DFT results

C2H6 adsorbed on AlN(0001) with NH2 on 3/4 of the top Al atoms and NH3 on the remaining 1/4, molecular adsorption, coverage 1.00 nm⁻² / r2SCAN+rVV10 (remark: the slab has an unscreened polarization field) / net Bader charge on the adsorbate: -0.01 e / vacuum level shift on adsorption: -0.01 eV
(101) surface of α-cristobalite SiO2 with a single-silanol density of 4.9 nm⁻², surface O atom (bonded to H and Si, and to Nb of the adsorbate; donating an H bond to O; level with the adsorbate-free surface's top heavy atom) beside intact adsorbed Nb(OEt)5, coverage = 0.61/nm2 / HSE06 ΔSCF on r2SCAN+rVV10 geometries (remark: its lab check passed, but had no case like this) / core-level O 1s binding energy (from the vacuum level of the adsorbate-free surface, calibrated to one measured line): 538.82 eV / core-level O 1s binding-energy shift (relative to the substrate's own line): 0.87 eV